{"compound": "zinc-blende GaAs", "system": "Cu atom occupying a Ga lattice site (Cu_Ga), most stable geometry for each charge state", "method": "HSE06 hybrid DFT", "ε(-1/-2) − E_VBM at ΔV/V = -1.5% (hydrostatic) [eV]": 0.510, "ε(-1/-2) − E_VBM at ΔV/V = +1.5% (hydrostatic) [eV]": 0.491, "charge transition level ε(-1/-2) relative to the VBM at -2% biaxial strain in the (001) plane, most favorable defect orientation [eV]": 0.498, "charge transition level ε(-1/-2) relative to the VBM at +2% biaxial strain in the (001) plane, most favorable defect orientation [eV]": 0.456, "CTL (-1/-2) from the valence band edge at -1% strain, [110] uniaxial loading, most favourable orientation [eV]": 0.491, "CTL (-1/-2) from the valence band edge at +1% strain, [110] uniaxial loading, most favourable orientation [eV]": 0.491}
{"compound": "clean Cr2O3(01-12)", "system": "reaction Cr(hfac)2* + Hhfac(g) → Cr(hfac)3* + H* (on O) at a top Cr atom (originally bonded to 5 O), 1.32 nm² supercell", "method": "r2SCAN+rVV10", "remark": "not checked against measurements; a state may be metastable; crowded by its periodic images", "energy change on ligand uptake [eV]": -2.19}
{"compound": "P42/nmc HfO2 containing 3.12% uncompensated V_O per O site", "system": "Hf32O62 cell at its equilibrium lattice parameters", "method": "r2SCAN+rVV10", "remark": "this method missed its lab check; functionals disagree widely", "⟨ε^S⟩, static relative permittivity": 73.0, "ε_min^S (static, smallest principal value)": 17.4, "intermediate principal clamped static permittivity ε^S": 100.1, "maximum principal static dielectric constant, strain-clamped": 101.6}
{"compound": "amorphous InGaZnO4 of low density (4.75 g/cm³)", "system": "Zn atom (bonded to 4 O; 2.43 Å from the defect) at interstitial H (charge -1; as a hydroxyl; nearest metals Zn at 2.4 Å, Zn at 2.4 Å, Zn at 2.5 Å, Zn at 2.5 Å and Ga at 2.6 Å)", "method": "r2SCAN meta-GGA", "remark": "not checked against measurements; a learned potential made the glass; it may ionize in a larger cell; metals trap two of the electrons, and in HSE06 such forms are almost never as stable as charge +1; without the cell's charged background, about 0.2 eV higher per unit of positive charge; with the core hole its sign may differ", "Zn 1s XPS binding energy shift (initial-state approximation) referenced to the mean of all Zn sites in the defect-free film [eV]": 0.06, "Zn 1s binding energy shift without final-state effects, relative to the same atom in the absence of the defect [eV]": 0.14}
{"compound": "Ru", "space_group": "P6_3/mmc", "system": "(0001) cleavage with O occupying interstitial sites on the fracture plane, 3.95 O atoms/nm² (1 per 4 primitive surface cells), charge-neutral supercell, cleaved between atomic layers 2.13 Å apart", "method": "r2SCAN meta-GGA", "rigid decohesion energy at an opening of 0.25 Å [J m⁻²]": 0.485, "rigid decohesion energy at an opening of 0.41 Å [J m⁻²]": 1.019, "rigid decohesion energy at an opening of 0.45 Å [J m⁻²]": 1.157, "rigid decohesion energy at an opening of 0.65 Å [J m⁻²]": 1.816, "rigid decohesion energy at an opening of 0.9 Å [J m⁻²]": 2.503, "rigid decohesion energy at an opening of 1.4 Å [J m⁻²]": 3.380}
{"compound": "freestanding (112)-oriented tetragonal ZrO2 (P42/nmc) thin film with a thickness of 8 cation layers", "system": "indexed in a 3.6 × 3.6 × 5.2 Å basis, double-sided NH3 adsorption, 1 per side per 37 Å² cell", "method": "r2SCAN+rVV10", "remark": "not checked against measurements; it may have no barrier to the lower form; sensitive to the arrangement of H; only metastable", "Δd_1,2/d_bulk (cation layers counted from the higher-vacuum-level face) [%]": -8.9, "Δd_2,3/d_bulk (cation layers counted from the higher-vacuum-level face) [%]": 3.9, "Δd_3,4/d_bulk (cation layers counted from the higher-vacuum-level face) [%]": -0.2, "Δd_4,5/d_bulk (cation layers counted from the higher-vacuum-level face) [%]": -0.4, "Δd_5,6/d_bulk (cation layers counted from the higher-vacuum-level face) [%]": 0.0, "Δd_6,7/d_bulk (cation layers counted from the higher-vacuum-level face) [%]": 4.1}
{"compound": "scandium-doped wurtzite AlN (45.8% of cation sites)", "system": "zero pressure, one Al26Sc22N48 SQS, single-domain state", "method": "HSE06 hybrid DFT", "remark": "uncertain, as one strain is very soft", "piezoelectric tensor component d31 [pm/V]": -23.5, "piezoelectric tensor component d15 [pm/V]": -1.5}
{"compound": "bixbyite In2O3", "system": "Pb atom occupying an In lattice site (Pb_In), Wyckoff position 24d, 6 O neighbors, mean distance 2.19 Å, chemical potentials referenced to the elemental phases (Δμi = 0)", "method": "r2SCAN with HSE06 band edges", "remark": "not checked against measurements", "formation energy with the Fermi level at midgap [eV]": 1.21, "q minimizing the formation energy E_f(q) at EF = Eg/2 above the VBM [e]": 1}